compound; symmetry; case; method; remark; result
disilicon dinitride oxide; Cmc21; carbon–vacancy defect pair (C_{N}–V_{O}), charge state -1; DFT-r2SCAN; -; Bader atomic charge at a single O site (distance to defect centre: 4.0 Å) -1.64 e
ordered Hf0.5Zr0.5O2; Pc; carbon atom occupying an oxygen lattice site, polar orthorhombic phase, Hf and Zr in alternate (001) planes, charge -2, on the O site with 2 Hf at 2.12 to 2.24 Å and 2 Zr at 2.15 to 2.26 Å, atom: O with 2 Hf at 2.10 to 2.16 Å and 1 Zr at 2.12 Å, 4.2 Å from the defect; DFT-r2SCAN; -; "QTAIM atomic charge of O in the ground state -1.33 e; change in O Bader charge relative to the perfect crystal -0.01 e"
hydroxylated wurtzite ZnO(0001) surface with 5.6 OH per nm² in bridge sites; -; "surface O atom (bonded to H and 2 Zn; accepting an H bond from O; 0.1 Å above the adsorbate-free surface's top heavy atom) beside the adsorbed product of the step O-H* + Zr(NMe2)4 → O-Zr(NMe2)3* + HNMe2, coverage = 0.92/nm2"; r2SCAN on r2SCAN+rVV10 geometries; "the slab has an unscreened polarization field; the product may have lower forms"; "atoms-in-molecules (AIM) charge on O in the ground state -1.27 e; O Bader charge (core-hole state, incl. hole charge) -0.83 e"
hydroxylated α-Al2O3 (0001) facet with bridge-bonded OH at a surface concentration of 15.3/nm²; -; "surface O atom (bonded to H and Al, and to Mo of the adsorbate; donating an H bond to O; 0.5 Å above the adsorbate-free surface's top heavy atom) beside intact adsorbed MoF6, coverage = 0.73/nm2"; r2SCAN on r2SCAN+rVV10 geometries; "a bond of the surface opens; less sure, as electrons probably drifted into a level that the hole pulls down"; O Bader charge (core-hole state, incl. hole charge) -0.82 e